{"formula": "ordered BaGe₀.₅Si₃.₅O₉", "sg": "P1", "xc": "a search for surface states (r²SCAN)", "theoretical reach of filled surface states into the gap [eV]": 0.35}
{"formula": "BaSi4O9", "sg": "Ama2", "xc": "a search for surface states (r²SCAN)", "theoretical reach of filled surface states into the gap [eV]": 0.33}